PBEsol ΔSCF on HSE06 geometries predicts that a Hf atom (bonded to 8 O at 2.08 to 2.46 Å; 2.1 Å into the amorphous HfO2 from the SiO2/HfO2 interface nearest the channel's upper face) in a stack of HfO2/SiO2 on strained Si0.5Ge0.5(001) with the in-plane lattice constant of Si (remark: atoms' shifts narrowly missed their lab check; one small model of the interface; the alloy is an ordered stand-in; a final state kept from drawing electrons into an empty level; the frozen core made Hf's shifts 21% too large in test molecules) has a Hf 4f core-level shift with respect to the mean binding energy in the a-HfO2 interior of 0.34 eV, a Hf 4f XPS shift (initial-state part, referenced to the average peak position inside the amorphous HfO2 film) of 0.33 eV and a Hf 4f final-state shift vs. the mean BE inside the a-HfO2 layer of 0.01 eV. RPBE predicts that oxygen diffusion along the Σ=5 (001) twist boundary of face-centred cubic Ir (remark: the same calculation in r2SCAN missed its lab check) has an interstitial O migration energy along [310] of 1.42 eV and an interstitial O migration energy along [-130] of 1.42 eV. PBEsol ΔSCF on HSE06 geometries gives a Ga atom (bonded to 3 O at 1.80 to 1.94 Å and 1 N at 1.85 Å; bonded to the added N; 0.7 Å into the amorphous InGaZnO4 from the interface) at an O vacancy with 2 N in place of 2 O beside it (charge +2; 0.8 Å into the amorphous InGaZnO4 from the interface) in a stack of amorphous Al2O3 on amorphous InGaZnO4 (remark: atoms' shifts narrowly missed their lab check; one small model of the interface; includes a wider rearrangement of the stack) a ΔEB(Ga 2p) referenced to the average line position inside the a-InGaZnO4 layer without the defect of 0.00 eV, a Ga 2p initial-state shift with respect to the average binding energy in the interior of the amorphous InGaZnO4 without the defect of 0.09 eV and a final-state term in ΔEB(Ga 2p), taking the interior mean of the defect-free amorphous InGaZnO4 as zero of -0.09 eV. r²SCAN predicts that Mo migration by the vacancy mechanism in RhAl (space group Pm-3m) (on Al's site, paired with a vacancy of Al, rich limits set by the pure elements or spontaneous vacancies, ignoring other compounds) (remark: this method missed its lab check; diffusion in real samples may be far faster) has a Rh-rich activation energy for diffusion via equilibrium vacancies of 3.07 eV and an Al-rich activation energy for diffusion via equilibrium vacancies of 4.85 eV. RPBE on r2SCAN geometries predicts that Li migration by the interstitial mechanism in NbC (space group Fm-3m) (remark: not checked against measurements; the ideal crystal is unstable in this method) has a migration barrier in all three dimensions of 1.58 eV and a solution energy at the highest saddle point, relative to bulk Li of 5.47 eV. HSE06 ΔSCF on r2SCAN+rVV10 geometries gives a C atom (in C4H13N2Si; bonded to 3 H and N; 4.1 Å above the adsorbate-free surface's top heavy atom; one of 3 alike) of the adsorbed product of the step O-H* + SiH(NMe2)3 → O-SiH(NMe2)2* + HNMe2 on hydroxylated anatase TiO2(001), with 4.7 terminal OH per nm² (coverage 0.78 per nm²) (remark: its lab check passed, but had no case like this; the real surface's full reconstruction is left out; the product may have lower forms) a C 1s binding energy (referenced to the vacuum level of the adsorbate-free surface, calibrated to one measured line) of 291.46 eV. r2SCAN ΔSCF on r2SCAN+rVV10 geometries gives a surface Ru atom (bonded to H, O and 9 Ru; 1.1 Å below the adsorbate-free surface's top heavy atom; one of 2 alike) beside reacted SiH2(NHtBu)2 (split into C8H20N2Si (on O and Ru) and 2 × H (on Ru)) on Ru(0001) with a quarter monolayer of atomic oxygen adsorbed at hcp hollows in a (2×2) arrangement (surface coverage 0.57 nm⁻²) (remark: its lab check passed, but had no case like this; other products may be lower) a binding energy of the Ru 3d5/2 photoemission line (zero at the Fermi level, calibrated using one measured line) of 279.95 eV, a Ru 3d5/2 binding energy shift relative to the substrate peak of -0.04 eV, a Ru 3d5/2 CLS in the initial-state approximation, relative to the substrate peak of 0.06 eV and a core-hole screening contribution to the Ru 3d5/2 BE shift relative to the substrate signal of -0.10 eV. r²SCAN gives an O atom (bonded to 4 In at 2.12 to 2.26 Å) in amorphous ternary oxide containing indium and gallium in a mole ratio of 3 to 1 (quenched, defect-free, sample ID 8) (remark: such values missed their lab check; a learned potential made the glass) a nuclear quadrupole coupling constant C_Q of ¹⁷O of 2.26 MHz and an EFG asymmetry parameter η of 0.70. LDA on r2SCAN+rVV10 geometries gives a shorted capacitor of polar (Pca21) HfO2 (111) between Pd(111) electrodes (6 cation planes thick, fcc Pd strained to fit the film, abrupt single-domain model, polarization counted from cubic fluorite) (remark: the same calculation in r2SCAN+rVV10 missed its lab check; includes any change in the interface's bonding) a Φn(P away from electrode) − Φn(P toward electrode) of 0.17 eV. r2SCAN+rVV10 gives a C atom (in C6H14N; bonded to H, N and 2 C; one of 2 alike) of the adsorbed product of the step SiH3(NiPr2) → SiH3* + NiPr2* on clean InAs(110) (surface coverage 0.64 nm⁻²) (remark: the product may have lower forms) a C–H bond length of 1.10 Å, a C–N bond length of 1.46 Å, a r(C-C) of 1.53 Å and a height z (z = 0 at the top heavy atom of the adsorbate-free surface) of 3.0 Å. LAK on r2SCAN geometries predicts that an O atom (bonded to 3 In and 1 Ga; 3.12 Å from the defect) at interstitial H (charge -1; as H on metal; nearest metals In at 1.8 Å, In at 2.2 Å, Ga at 3.0 Å, Zn at 3.6 Å and In at 3.7 Å) in a-In–Ga–Zn–O with cation ratio In:Ga:Zn = 3:2:1 (remark: such values missed their lab check; a learned potential made the glass; usually not the lowest form at this charge; includes a lasting rearrangement of the glass) has a nuclear quadrupole coupling constant C_Q of ¹⁷O of -2.93 MHz. r2SCAN+rVV10 gives the reaction Al(C2H5)2* + F* + Zn(C2H5)2(g) → Al(C2H5)3* + ZnF(C2H5)(g) at a top Al atom (originally bonded to 5 F) on α-phase AlF3(11-20) (1.39 nm² surface cell) (remark: not checked against measurements; a state may be metastable) a ΔE of ligand uptake of 1.39 eV. r²SCAN gives N on C's site next to P on Si's site in 4H-SiC (space group P63mc) (4H polytype, charge 0, Cs symmetry, atom: the defect's P, with 3 C and 3 Si as neighbours) an Einstein frequency along the stiffest axis (all other atoms fixed) of 543 cm⁻¹, a middle principal Einstein frequency of the atom with the rest of the lattice held fixed of 541 cm⁻¹ and a single-atom vibrational frequency in the softest direction with all other atoms frozen of 305 cm⁻¹. r2SCAN+rVV10 gives the reaction Ga-O + H2O → Ga-OH + H-O of one molecule with one Ga-O bond in amorphous InGaZnO4 (at one 1.84 Å bond picked as typical, with the attacked Ga bonded to 4 O, and the leaving O to 2 Ga and 1 Zn at angles of 115° and 122° to the bond, in the product) (remark: a learned potential made the glass; other bonds change too; the attacked bond doesn't fully break) an interatomic distance from the attacked Ga center to the leaving-group O of 2.02 Å, a distance from the molecule-derived O to the attacked Ga site of 1.99 Å, a distance between the O of the molecule and the transferred H of 2.50 Å and an interatomic distance between the departing O and the migrating H of 1.00 Å. HSE06 on r2SCAN geometries predicts that an O atom (bonded to 2 In and 1 Ga at 1.85 to 2.12 Å) in amorphous In-Ga oxide (In:Ga = 2:1) (defect-free, quenched sample 8) (remark: such values missed their lab check; a learned potential made the glass) has a nuclear quadrupole coupling constant C_Q of ¹⁷O of 6.18 MHz. rev-vdW-DF2 gives RhCl(PF3)2 adsorbed on Rh(211) precovered with 5.6 Al per nm² (1.78 nm² cell) (remark: an adsorbed state may be short-lived; it may split as it lands) a shortest Rh–Al bond length between adsorbate and surface of 2.50 Å, a shortest bond between an Rh atom of the adsorbate and an Rh atom of the surface of 2.79 Å, a shortest Cl–Rh bond length between adsorbate and surface of 2.44 Å, a length of the Rh–Cl bond in the adsorbed state of 2.70 Å, a longest intra-adsorbate Rh-P bond length of 2.22 Å and a longest intra-adsorbate F-P bond length of 1.59 Å.